- monoclinic GeSb2Se2Te2 (Cm, No. 8), Te-site Bi (next to 3 Ge and 3 Sb), substituted fraction x = 1/12: MACE-MPA-0 (machine-learned potential) (remark: doubtful: it includes the strain energy of another functional's geometry) energy of substitution 0.50 eV
- monoclinic GaCrF4 (C2/c, No. 15), Ga-site Zn, substituted fraction x = 1/6: GGA-PBEsol energy of substitution 0.85 eV
- Fe3Co4 (I4/mmm), neutral C interstitial, 35-atom cell, Fe-rich: PET-OMat-S (machine-learned potential) E_form 1.28 eV
- Mg3GaSn4 (Pmmm), Zn substituting for Ga, 1 in 4: r²SCAN atomic volume change ΔΩ/Ω_0 -0.539 %
- trigonal barium metatantalate (BaTa2O6) (P-31m, No. 162): r²SCAN harmonic mean of the directional hole effective masses 1.110 m0, Voigt–Reuss–Hill shear modulus 39.69 GPa, isotropic Young's modulus in the Voigt–Reuss–Hill (VRH) scheme 104.8 GPa, C11 227.4 GPa, C12 121.6 GPa, C13 51.83 GPa
- monoclinic AgSbS3 (C2/m, No. 12): AM05 volume per atom 24.0 Å3/atom
- rhombohedral PdIr2Y4 (10-11) (R-3m, No. 166), 8.2 Å slab: HSE (remark: doubtful: it includes the strain energy of another functional's geometry) surface energy σ 1.37 J/m²
- tetragonal ordered Mg0.5Hg0.5SiAs2 (I-4, No. 82), Si-site Ga (site 2 of 2), substituted fraction x = 1/16: SOGGA energy of substitution 0.35 eV
- monoclinic AlCdAg2Te4 (C2, No. 5): GGA-PBEsol volume per atom 30.9 Å3/atom
- cubic Cs2GeBr6 (110) (Fm-3m, No. 225), 7.5 Å slab: HSE surface energy σ 0.08 J/m²
- tetragonal yttrium orthovanadate (YVO4) (I41/amd, No. 141), O-site As, substituted fraction x = 1/24: PBEsol+DMFT largest paramagnetic-state d-shell local moment at long times 0.276 μB, largest unscreened (instantaneous) d-shell local moment 1.567 μB
- heterogenite-3R (HCoO2), (10-10) slab, 8.2 Å slab: GGA-PBEsol vacuum work function 5.67 eV
- monoclinic BiPt4Sb3Se4 (Cm, No. 8): BEEF-vdW mixing energy relative to PtSbSe and PtBiSe in the Pmn21 structure -1.631 meV per atom
- Zr2Sc2N3, (001)-oriented slab, roughly 11 angstroms thick, using the ordered phase's crystallographic axes: LDA density of states N(E) averaged over approximately E_F ± 0.2 eV 0.611 states/eV per atom
- tetragonal Pd3Pt (100) (I4/mmm, No. 139), 5.8 Å slab: HSE (remark: doubtful: it includes the strain energy of another functional's geometry) surface energy σ 1.59 J/m²
- Cs2GeI4 (I4/mmm), neutral I-on-Ge antisite, 35-atom cell, from the pure elements: GGA-PBEsol E_form 1.99 eV
- tetragonal ZnMoNb2 (P4/mmm, No. 123), Nb-site Hf, substituted fraction x = 1/16: PET-MAD-S 1.6 (machine-learned potential) energy of substitution -0.31 eV
- trigonal AlMo2 (10-11) (P-3m1, No. 164), 8.8 Å slab: HSE vacuum work function 3.87 eV
- hexagonal Al3IrRu2Sc3 (P-62m, No. 189), neutral Sc-site vacancy, 27-atom host supercell, chemical potentials taken from the elemental phases: LDA (remark: doubtful: it includes the strain energy of another functional's geometry) E_form 4.06 eV
- cubic AlRuMnTi (F-43m, No. 216), Mn-site Co, substituted fraction x = 1/8: r²SCAN (remark: doubtful) energy of substitution -1.00 eV
- Ti4AgZn (P4/mmm): PET-OMat-S (machine-learned potential) C44 79.66 GPa, Hill-averaged Poisson ratio 0.297, polycrystalline longitudinal sound velocity 5.318 km/s, isotropic aggregate V_S 2.857 km/s, Debye temperature (elastic) 370.6 K
- monoclinic Sn3Pb4Se2Te5 (Cm, No. 8), Pb-site Na (site 4 of 4), substituted fraction x = 1/12: HSE calculated largest gap near E_F 0.605 eV, calculated occupied-unoccupied gap 0.000 eV
- tetragonal SnSc3O (100) (P4/mbm, No. 127), 6.2 Å slab: optB86b-vdW vacuum work function 2.89 eV
- trigonal ditantalum nitride (Ta2N) (P-31m, No. 162), N-site As (site 2 of 2), substituted fraction x = 1/9: GGA-PBEsol density of states N(E) averaged over approximately E_F ± 0.4 eV 0.400 states/eV per atom